DFT results

When Sc6Zr2O [C2/m] (compare: mixture) is calculated with RPBE against the same mixture relaxed again, the energy in RPBE above the mixture of its competing phases is 57 meV per atom. We ran RPBE against the same mixture relaxed again on L21 CeCu2In (compare: mixture) and found that its energy in RPBE above the mixture of its competing phases is 1 meV per atom. We ran RPBE against the same mixture relaxed again on Zr3Cd3O [Fd-3m] (compare: mixture) and found that its energy in RPBE above the mixture of its competing phases is 63 meV per atom. When Rh2SnAs [P21/c] (compare: mixture) is calculated with RPBE against the same mixture relaxed again, the energy in RPBE above the mixture of its competing phases is -60 meV per atom. When SbTeSe4 [P2/m] (compare: mixture) is calculated with RPBE against the same mixture relaxed again, the energy in RPBE above the mixture of its competing phases is 69 meV per atom. We ran RPBE against the same mixture relaxed again on Cu2InO4 [I41/a] (compare: mixture) and found that its energy in RPBE above the mixture of its competing phases is 45 meV per atom. When YNi2Ge3 [I4/mmm] (compare: mixture) is calculated with RPBE against the same mixture relaxed again, the energy in RPBE above the mixture of its competing phases is 8 meV per atom. When Ti2AsTe2 [R-3m] (compare: mixture) is calculated with RPBE against the same mixture relaxed again, the energy in RPBE above the mixture of its competing phases is -6 meV per atom.